Crystal  Symmetry  System  Method  Remark  Result
Fe1 Ni2 O4  Fd-3m  +1% equibiaxial strain in (001)  MACE-MPA-0 (machine-learned potential)  -  energy relative to the unstrained cell 1.346 meV/atom; mean in-plane stress, positive in tension 2.042 GPa
InGaAlAs3  P3m1  +1.5% uniaxial strain along [11-20], other dimensions held  GFN1-xTB (tight binding)  -  energy relative to the unstrained cell 1.532 meV/atom; uniaxial stress, positive in tension 1.363 GPa
As1 Ga1 In2 N2  P3m1  +2% strain applied along the [0001] axis  PBE+D3  -  energy relative to the unstrained cell 3.608 meV/atom; uniaxial stress, positive in tension 2.939 GPa
Mo1 O9 W2  Cmmm  +1.5% strain along [010], no Poisson relaxation  DFT (PBE)  -  energy relative to the unstrained cell 3.476 meV/atom; uniaxial stress, positive in tension 5.168 GPa
AgCuAs2S2  Pmn21  -0.5% uniaxial strain along [100]  PET-OMAD-S (machine-learned potential)  -  energy relative to the unstrained cell 0.083 meV/atom; uniaxial stress, positive in tension -0.259 GPa
NiO  Fm-3m  -2% biaxial strain in the (110) plane  rigid-ion Morse (force field)  -  energy relative to the unstrained cell 9.286 meV/atom; mean in-plane stress, positive in tension -8.326 GPa
rocksalt lanthanum phosphide  Fm-3m  +3% equibiaxial strain in (001)  DFT (PBEsol)  -  energy relative to the unstrained cell 26.29 meV/atom; mean in-plane stress, positive in tension 4.961 GPa
orthorhombic tridymite (silicon dioxide)  C222_1  +2.4% strain along [100], no Poisson relaxation  non-SCC DFTB (tight binding)  -  energy relative to the unstrained cell 1.517 meV/atom; uniaxial stress, positive in tension 1.491 GPa
Cr1 Ge2 Si2 W1  Amm2  (100)-plane biaxial strain: +2%, cell clamped out of plane  DFT (PBE)  -  energy relative to the unstrained cell 14.72 meV/atom; mean in-plane stress, positive in tension 8.185 GPa
WMoO6  Pmma  -1% biaxial strain in the (100) plane  PET-OMat-S (machine-learned potential)  -  energy relative to the unstrained cell 3.790 meV/atom; mean in-plane stress, positive in tension -4.408 GPa
Sn2 Ti1 Zr1  Pmn2_1  -1.5% equibiaxial strain in (010)  DFT (r2SCAN)  -  energy relative to the unstrained cell 3.659 meV/atom; mean in-plane stress, positive in tension -1.832 GPa
SrCuSb  P63/mmc  +1% biaxial strain in the (0001) plane  DFT (r2SCAN)  -  energy relative to the unstrained cell 2.097 meV/atom; mean in-plane stress, positive in tension 1.372 GPa
Co1 Ni2 Si6  P-3m1  +1.5% equibiaxial strain in (0001)  PET-MAD-S 1.6 (machine-learned potential)  -  energy relative to the unstrained cell 5.505 meV/atom; mean in-plane stress, positive in tension 4.322 GPa
Al3 Ga5 Se8  P3m1  +1% equibiaxial strain in (0001)  PET-OMat-S+D3(BJ) (machine-learned potential)  -  energy relative to the unstrained cell 1.687 meV/atom; mean in-plane stress, positive in tension 1.084 GPa
B4 Ce2 Pt3 Ru3  P6/mmm  -0.75% strain applied along the [0001] axis  DFT (PBEsol)  -  energy relative to the unstrained cell 0.558 meV/atom; uniaxial stress, positive in tension -1.990 GPa
smithsonite (zinc carbonate)  -  +0.5% equibiaxial strain in (0001)  MACE-MPA-0 (machine-learned potential)  -  energy relative to the unstrained cell 0.389 meV/atom; mean in-plane stress, positive in tension 1.251 GPa
Ag1 Au1 Mg5 Zn5  Pm  -0.5% equibiaxial strain in (010)  DFT (PBEsol)  -  energy relative to the unstrained cell 0.169 meV/atom; mean in-plane stress, positive in tension -0.303 GPa
Na1 Sb1 Te2  R-3m  +3.6% strain applied along the [0001] axis  CHGNet 0.3.0 (machine-learned potential)  -  energy relative to the unstrained cell 0.848 meV/atom; uniaxial stress, positive in tension 0.263 GPa
Mo3 S5 Se3 Sn1  P3m1  -3% strain along [11-20], no Poisson relaxation  PBE+D3(BJ)  -  energy relative to the unstrained cell 11.31 meV/atom; uniaxial stress, positive in tension -6.311 GPa
GaAlAsSb  R3m  +3% biaxial strain in the (0001) plane  DFT (r2SCAN)  doubtful: it includes the strain energy of another functional's geometry  energy relative to the unstrained cell 18.00 meV/atom
S1 Se1 Te1 Zn3  P3m1  (0001)-plane biaxial strain: -1.5%, cell clamped out of plane  Stillinger-Weber (force field)  -  energy relative to the unstrained cell 8.616 meV/atom; mean in-plane stress, positive in tension -3.999 GPa
Mo4 S3 Se5  P3m1  -1.6% equibiaxial strain in (0001)  PBE+D3(BJ)  -  energy relative to the unstrained cell 7.561 meV/atom; mean in-plane stress, positive in tension -4.036 GPa
LAO (LaAlO3)  I4/mcm  +2% strain along [001], no Poisson relaxation  DFT (PBE)  -  energy relative to the unstrained cell 4.077 meV/atom; uniaxial stress, positive in tension 5.827 GPa
aluminium sulfide (Al2S3)  R-3c  -3% equibiaxial strain in (0001)  DFT (PBE)  -  energy relative to the unstrained cell 22.16 meV/atom; mean in-plane stress, positive in tension -6.975 GPa